Simulation summary

Calculations on ordered In₀.₇₅Ga₀.₂₅Se₀.₅S₀.₅ [R3m, No. 160] (at 6 GPa) with r²SCAN+D3(BJ) yield a lowest Γ-point phonon frequency excluding acoustic modes (imaginary reported as negative) of 36.94 cm^-1.
Calculations on La₃O₄Cl [P4/mmm, No. 123] with PBEsol yield a lowest Γ-point phonon frequency excluding acoustic modes (imaginary reported as negative) of -36.61 cm^-1, a direction-averaged optical dielectric constant of 4.339, a long-wavelength refractive index n_∞ averaged over polarisation directions of 2.083 and a n_e − n_o of -0.178.
With PBEsol, we obtain for SrCaPd2Zn [Imm2] a lowest Γ-point phonon frequency excluding acoustic modes (imaginary reported as negative) of 89.07 cm^-1.
Calculations on Zr₂PtNiGe₂ [P4̄m2, No. 115] with r2SCAN yield a lowest Γ-point phonon frequency excluding acoustic modes (imaginary reported as negative) of 125.8 cm^-1, a directionally averaged lattice thermal conductivity κ_L at 300 K of 10.43 W m⁻¹ K⁻¹, a κ_ph(300 K) perpendicular to the c axis of 10.99 W m⁻¹ K⁻¹, a lattice thermal conductivity in the c direction at 300 K of 9.324 W m⁻¹ K⁻¹ and an average lattice thermal conductivity of the isotopically pure crystal at 300 K of 11.08 W m⁻¹ K⁻¹.
With HSE06, we obtain for ordered Zr₀.₅Ti₀.₅GeTe [P4mm, No. 99] a lowest Γ-point phonon frequency excluding acoustic modes (imaginary reported as negative) of 94.21 cm^-1.
With r²SCAN+D3(BJ), we obtain for ordered TiPtS₁.₅Se₂.₅ [Pm, No. 6] a lowest Γ-point phonon frequency excluding acoustic modes (imaginary reported as negative) of -53.83 cm^-1.
With PBEsol, we obtain for Ca₂PtAu [P4/mmm, No. 123] a lowest Γ-point phonon frequency excluding acoustic modes (imaginary reported as negative) of 62.30 cm^-1, an ab-plane electron-phonon resistivity at 300 K of 10.78 uOhm cm, an e-ph resistivity at 300 K (I ∥ c) of 11.64 uOhm cm, an electron-phonon coupling parameter of 0.288 and an electron mean free path at 300 K of 12.31 nm.
With r2SCAN, we obtain for Sn4S5 [I4/m] a lowest Γ-point phonon frequency excluding acoustic modes (imaginary reported as negative) of 57.44 cm^-1.
Calculations on CdScS₂ [R3̄m, No. 166] with r2SCAN yield a lowest Γ-point phonon frequency excluding acoustic modes (imaginary reported as negative) of 62.73 cm^-1.
Calculations on NbRu₃Si₄ [R3, No. 146] with SevenNet-l3i5 (machine-learned potential) yield a lowest Γ-point phonon frequency excluding acoustic modes (imaginary reported as negative) of 98.12 cm^-1.
With PBEsol, we obtain for vanadium diantimonide (VSb₂) [I4/mcm, No. 140] (-3% biaxial strain in the (110) plane) a lowest Γ-point phonon frequency excluding acoustic modes (imaginary reported as negative) of 110.2 cm^-1.
Calculations on ordered Cd₀.₈Zn₀.₂S₀.₂Te₀.₈ [R3m, No. 160] (-1.5% biaxial strain in the (11-20) plane, other dimensions held) with r2SCAN yield a lowest Γ-point phonon frequency excluding acoustic modes (imaginary reported as negative) of 20.48 cm^-1.
With Tersoff (force field), we obtain for ordered Ge₀.₇₅Si₀.₂₅ [Pmma, No. 51] (+3% biaxial strain in the (010) plane, other dimensions held) a lowest Γ-point phonon frequency excluding acoustic modes (imaginary reported as negative) of 98.82 cm^-1.
With rev-vdW-DF2, we obtain for Zr2S2SeTe [P3m1] a lowest Γ-point phonon frequency excluding acoustic modes (imaginary reported as negative) of 26.00 cm^-1.
Calculations on alpha-NSe (at 0.5 GPa) with rVV10 yield a lowest Γ-point phonon frequency excluding acoustic modes (imaginary reported as negative) of 38.05 cm^-1.
Calculations on Mn2C [Pnnm] with PBEsol yield a lowest Γ-point phonon frequency excluding acoustic modes (imaginary reported as negative) of 158.8 cm^-1.